| crystal | symmetry | system | functional | remark | highest Γ-point phonon frequency [cm^-1] |
|---|---|---|---|---|---|
| rhombohedral Sr₄As₂HBr | #166 | - | DFT-PBEsol | without LO-TO splitting | 616 |
| rhombohedral Ge₃Si₄C₇ | #160 | - | DFT (r2SCAN) | without LO-TO splitting | 922 |
| Ba2ZnSeO6 | Fm-3m | -1.2% biaxial strain in the (001) plane | vdW-DF3-opt1 | without LO-TO splitting | 603 |
| monoclinic ordered In₀.₇₅Ga₀.₂₅P₀.₇₅As₀.₂₅ | #8 | +2.4% biaxial strain parallel to (001) | hybrid DFT (HSE06) | without LO-TO splitting | 335 |
| rhombohedral ZrNiO₃ | #148 | +1.5% biaxial strain parallel to (101̄0) | hybrid DFT (HSE06) | without LO-TO splitting | 664 |
| rhombohedral SnSi₁₃ | #160 | - | DFT-PBEsol | without LO-TO splitting | 497 |
| Ca3AlO | Pm-3m | +1% uniaxial strain along [110] | DFT-PBEsol | doubtful: the k-mesh, or the interpolation on it, may be too coarse; without LO-TO splitting | 288 |
| TaWTi2C4 | R3m | - | DFT-PBEsol | without LO-TO splitting | 712 |